DFT results

formula & system & functional & remark & net spin on all the Al atoms [electrons] & net spin on all the F atoms [electrons] & net spin on all the Mg atoms [electrons] & net spin on all the O atoms [electrons] \\
\hline
theta-Al$_2$O$_3$ & magnesium–fluorine complex (Mg$_{\mathrm{Al}}$–F$_{\mathrm{O}}$), -1 charge state, total spin 1/2, 3-coordinate O site (average O–Al distance 1.83 Å) and 6-coordinate Al site (average Al–O distance 1.93 Å), approximate point group C1 & hybrid DFT (HSE06) & this charge is never the stable one & 0.55 & 0.08 & 0.02 & 0.35 \\